At the GGA-PBEsol level, HfZrSi$_{2}$C$_{4}$ (P3m1) shows a strong optical absorption onset E$_{onset}$ at 10 μm⁻¹ of 0.945 eV, a R(589 nm) of 31.30 %, a refractive index n (λ = 589 nm) of 3.372, an Im(ñ) at 589 nm of 0.720, a refractive index n (λ = 193 nm) of 2.284 and an Im(ñ) at 193 nm of 2.451.
According to M11-L, beta-cristobalite-type GeO2 (I-42d) has a strong optical absorption onset E$_{onset}$ at 10 μm⁻¹ of 5.181 eV, a R(589 nm) of 5.864 %, a refractive index n (λ = 589 nm) of 1.639, an Im(ñ) at 589 nm of 0.000, a refractive index n (λ = 193 nm) of 1.884 and an Im(ñ) at 193 nm of 0.461. As measured, GeO2 (amorphous) has a refractive index of 1.608 (at 589 nm, 293 K).
At the GGA-PBEsol level, Ba$_{2}$MgH$_{6}$ (P$\bar{3}$m1) shows a strong optical absorption onset E$_{onset}$ at 10 μm⁻¹ of 3.457 eV, a R(589 nm) of 18.60 %, a refractive index n (λ = 589 nm) of 2.517, an Im(ñ) at 589 nm of 0.000, a refractive index n (λ = 193 nm) of 1.705 and an Im(ñ) at 193 nm of 1.512.
According to EV93, the point defect I$_{\mathrm{Cl}}$ (site 1 of 2) in Cs$_{2}$NiBrCl$_{5}$ (I4mm) (5% I substitution) has a strong optical absorption onset E$_{onset}$ at 10 μm⁻¹ of 1.223 eV, an Im(ñ) at 589 nm of 0.522, a refractive index n (λ = 193 nm) of 1.802 and an Im(ñ) at 193 nm of 0.002.
At the rev-vdW-DF2 level, In$_{2}$Ga$_{2}$TeS$_{5}$ (Cm) shows a strong optical absorption onset E$_{onset}$ at 10 μm⁻¹ of 2.268 eV, a R(589 nm) of 30.11 %, a refractive index n (λ = 589 nm) of 3.380, an Im(ñ) at 589 nm of 0.401, a refractive index n (λ = 193 nm) of 1.960 and an Im(ñ) at 193 nm of 2.138.
At the mTASK level, Sr$_{2}$Te$_{3}$Se$_{3}$ (Cm) shows a strong optical absorption onset E$_{onset}$ at 10 μm⁻¹ of 2.240 eV, a R(589 nm) of 32.80 %, a refractive index n (λ = 589 nm) of 3.652, an Im(ñ) at 589 nm of 0.312, a refractive index n (λ = 193 nm) of 1.776 and an Im(ñ) at 193 nm of 1.270.
According to GGA-PBEsol, the neutral point defect V$_{\mathrm{O}}$ in Na$_{2}$TlNbO$_{4}$ (I$\bar{4}$2m) (cell size N$_{atoms}$ = 32) has a strong optical absorption onset E$_{onset}$ at 10 μm⁻¹ of 1.565 eV, a R(589 nm) of 12.65 %, a refractive index n (λ = 589 nm) of 1.972, an Im(ñ) at 589 nm of 0.444, a refractive index n (λ = 193 nm) of 2.018 and an Im(ñ) at 193 nm of 1.254.
According to rev-vdW-DF2, AgGaP$_{2}$Se$_{4}$S$_{2}$ (C2) has a strong optical absorption onset E$_{onset}$ at 10 μm⁻¹ of 1.986 eV, a R(589 nm) of 36.48 %, a refractive index n (λ = 589 nm) of 3.928, an Im(ñ) at 589 nm of 0.672, a refractive index n (λ = 193 nm) of 2.237 and an Im(ñ) at 193 nm of 2.330.
At the revM06 level, CuAlBr$_{4}$ (C2) shows a strong optical absorption onset E$_{onset}$ at 10 μm⁻¹ of 7.112 eV, a R(589 nm) of 7.923 %, a refractive index n (λ = 589 nm) of 1.784, an Im(ñ) at 589 nm of 0.000, a refractive index n (λ = 193 nm) of 2.091 and an Im(ñ) at 193 nm of 0.096.
At the DD-r²SCANH level, K$_{3}$NaH$_{4}$S$_{4}$ (P1) shows a strong optical absorption onset E$_{onset}$ at 10 μm⁻¹ of 7.142 eV, a R(589 nm) of 4.178 %, a refractive index n (λ = 589 nm) of 1.514, an Im(ñ) at 589 nm of 0.000, a refractive index n (λ = 193 nm) of 1.802 and an Im(ñ) at 193 nm of 0.119.
According to HSE, Mg$_{5}$BeS$_{3}$Te$_{3}$ (Cm) has a strong optical absorption onset E$_{onset}$ at 10 μm⁻¹ of 4.232 eV, a R(589 nm) of 15.98 %, a refractive index n (λ = 589 nm) of 2.332, an Im(ñ) at 589 nm of 0.000, a refractive index n (λ = 193 nm) of 2.465 and an Im(ñ) at 193 nm of 1.987.
According to HSE, Cs$_{2}$RbNa$_{15}$As$_{6}$ (P31m) has a strong optical absorption onset E$_{onset}$ at 10 μm⁻¹ of 1.836 eV, a R(589 nm) of 28.47 %, a refractive index n (λ = 589 nm) of 3.089, an Im(ñ) at 589 nm of 0.744, a refractive index n (λ = 193 nm) of 0.819 and an Im(ñ) at 193 nm of 1.392.
According to r²SCAN-L, Ca$_{2}$Pb$_{4}$Te$_{2}$Se$_{3}$S (Pmmm) has a strong optical absorption onset E$_{onset}$ at 10 μm⁻¹ of 1.868 eV, a R(589 nm) of 43.01 %, a refractive index n (λ = 589 nm) of 4.595, an Im(ñ) at 589 nm of 0.973, a refractive index n (λ = 193 nm) of 0.855 and an Im(ñ) at 193 nm of 1.735.
At the GGA-PBEsol level, Lu$_{4}$Te$_{3}$S$_{2}$O$_{2}$ (C2) (remark: doubtful: the k-mesh, or the interpolation on it, may be too coarse) shows a strong optical absorption onset E$_{onset}$ at 10 μm⁻¹ of 1.074 eV, a R(589 nm) of 23.25 %, a refractive index n (λ = 589 nm) of 2.606 and an Im(ñ) at 589 nm of 0.761.
At the HSE06+D3 level, Te$_{3}$SeO$_{8}$ (Pm) shows a strong optical absorption onset E$_{onset}$ at 10 μm⁻¹ of 5.002 eV, a R(589 nm) of 11.58 %, a refractive index n (λ = 589 nm) of 2.032, an Im(ñ) at 589 nm of 0.000, a refractive index n (λ = 193 nm) of 2.474 and an Im(ñ) at 193 nm of 1.130.
According to SCAN, ZnO has a strong optical absorption onset E$_{onset}$ at 10 μm⁻¹ of 2.739 eV, a R(589 nm) of 11.79 %, a refractive index n (λ = 589 nm) of 1.994, an Im(ñ) at 589 nm of 0.279, a refractive index n (λ = 193 nm) of 2.073 and an Im(ñ) at 193 nm of 0.449. As measured, ZnO (P63mc) has a refractive index of 2.013 (zincite, at 589 nm).
At the r²SCAN level, CdSe (P4$_{2}$/mnm) shows a strong optical absorption onset E$_{onset}$ at 10 μm⁻¹ of 2.818 eV, a refractive index n (λ = 193 nm) of 2.166 and an Im(ñ) at 193 nm of 1.581. Experimentally, CdSe (phase not stated) has a refractive index of 2.55 (below the gap).
According to GGA-PBEsol, Rh$_{2}$BiPS$_{2}$ (P2$_{1}$) has a strong optical absorption onset E$_{onset}$ at 10 μm⁻¹ of 1.163 eV, a R(589 nm) of 52.03 %, a refractive index n (λ = 589 nm) of 4.612, an Im(ñ) at 589 nm of 2.639, a refractive index n (λ = 193 nm) of 1.492 and an Im(ñ) at 193 nm of 1.888.
At the GGA-PBEsol level, Zr$_{2}$TiPd$_{3}$GeSi$_{2}$ (Imm2) shows a strong optical absorption onset E$_{onset}$ at 10 μm⁻¹ of 1.502 eV, a R(589 nm) of 56.08 %, a refractive index n (λ = 589 nm) of 5.371, an Im(ñ) at 589 nm of 2.885, a refractive index n (λ = 193 nm) of 1.519 and an Im(ñ) at 193 nm of 2.739.
At the r²SCAN level, In$_{2}$Sb$_{4}$O$_{8}$BrCl (I4/mmm) shows a strong optical absorption onset E$_{onset}$ at 10 μm⁻¹ of 3.288 eV, a R(589 nm) of 19.82 %, a refractive index n (λ = 589 nm) of 2.604, an Im(ñ) at 589 nm of 0.035, a refractive index n (λ = 193 nm) of 1.858 and an Im(ñ) at 193 nm of 1.915.
At the GGA-PBEsol level, Y$_{2}$Ga$_{4}$ScAlN$_{8}$ (Amm2) shows a strong optical absorption onset E$_{onset}$ at 10 μm⁻¹ of 3.144 eV, a R(589 nm) of 24.19 %, a refractive index n (λ = 589 nm) of 2.934, an Im(ñ) at 589 nm of 0.061, a refractive index n (λ = 193 nm) of 2.030 and an Im(ñ) at 193 nm of 1.993.
At the vdW-DF2 level, NiCdF$_{6}$ (R$\bar{3}$) shows a strong optical absorption onset E$_{onset}$ at 10 μm⁻¹ of 1.677 eV, a R(589 nm) of 22.80 %, a refractive index n (λ = 589 nm) of 2.407, an Im(ñ) at 589 nm of 0.929, a refractive index n (λ = 193 nm) of 1.238 and an Im(ñ) at 193 nm of 0.478.
At the GGA-PBEsol level, SnSO (P2$_{1}$3) shows a strong optical absorption onset E$_{onset}$ at 10 μm⁻¹ of 1.800 eV, a R(589 nm) of 31.93 %, a refractive index n (λ = 589 nm) of 3.456, a refractive index n (λ = 193 nm) of 2.209 and an Im(ñ) at 193 nm of 2.166.
According to r²SCAN, Cu2HfSe2S (P21/m) has a strong optical absorption onset E$_{onset}$ at 10 μm⁻¹ of 1.907 eV, a R(589 nm) of 37.84 %, a refractive index n (λ = 589 nm) of 4.007, an Im(ñ) at 589 nm of 0.845, a refractive index n (λ = 193 nm) of 2.180 and an Im(ñ) at 193 nm of 1.569.
According to r²SCAN, Fe$_{3}$RuAl$_{12}$ (Amm2) has a strong optical absorption onset E$_{onset}$ at 10 μm⁻¹ of 1.067 eV, a R(589 nm) of 47.34 %, a refractive index n (λ = 589 nm) of 4.773, an Im(ñ) at 589 nm of 1.710, a refractive index n (λ = 193 nm) of 1.206 and an Im(ñ) at 193 nm of 2.655.
According to r²SCAN, Bi3ScO6 (R-3) has a strong optical absorption onset E$_{onset}$ at 10 μm⁻¹ of 3.394 eV, a R(589 nm) of 19.01 %, a refractive index n (λ = 589 nm) of 2.546, an Im(ñ) at 589 nm of 0.000, a refractive index n (λ = 193 nm) of 2.096 and an Im(ñ) at 193 nm of 1.620.
At the r²SCAN level, AlGa$_{5}$N$_{5}$P (P1) shows a strong optical absorption onset E$_{onset}$ at 10 μm⁻¹ of 3.829 eV, a R(589 nm) of 20.48 %, a refractive index n (λ = 589 nm) of 2.645, an Im(ñ) at 589 nm of 0.131, a refractive index n (λ = 193 nm) of 2.736 and an Im(ñ) at 193 nm of 1.530.
According to HSE, Cd$_{2}$Nb$_{2}$O$_{7}$ (C2/m) has a strong optical absorption onset E$_{onset}$ at 10 μm⁻¹ of 4.945 eV, a R(589 nm) of 10.78 %, a refractive index n (λ = 589 nm) of 1.978, an Im(ñ) at 589 nm of 0.000, a refractive index n (λ = 193 nm) of 2.316 and an Im(ñ) at 193 nm of 0.749.
According to HSE, Al5InGa6O18 (P1) has a strong optical absorption onset E$_{onset}$ at 10 μm⁻¹ of 5.891 eV, a R(589 nm) of 6.076 %, a refractive index n (λ = 589 nm) of 1.654, an Im(ñ) at 589 nm of 0.000, a refractive index n (λ = 193 nm) of 1.885 and an Im(ñ) at 193 nm of 0.225.
At the HSE level, CaTeMoO$_{6}$ (P$\bar{4}$2$_{1}$m) shows a strong optical absorption onset E$_{onset}$ at 10 μm⁻¹ of 4.422 eV, a R(589 nm) of 13.31 %, a refractive index n (λ = 589 nm) of 2.149, an Im(ñ) at 589 nm of 0.000, a refractive index n (λ = 193 nm) of 2.229 and an Im(ñ) at 193 nm of 0.810.
According to r²SCAN, PbTaNbV$_{2}$O$_{11}$ (R3m) has a strong optical absorption onset E$_{onset}$ at 10 μm⁻¹ of 3.550 eV, a R(589 nm) of 16.48 %, a refractive index n (λ = 589 nm) of 2.367, an Im(ñ) at 589 nm of 0.000, a refractive index n (λ = 193 nm) of 1.952 and an Im(ñ) at 193 nm of 1.324.
According to PBE0, BaSrMgH6 (P3m1) has a strong optical absorption onset E$_{onset}$ at 10 μm⁻¹ of 5.127 eV, a R(589 nm) of 11.40 %, a refractive index n (λ = 589 nm) of 2.020, an Im(ñ) at 589 nm of 0.000, a refractive index n (λ = 193 nm) of 2.626 and an Im(ñ) at 193 nm of 1.293.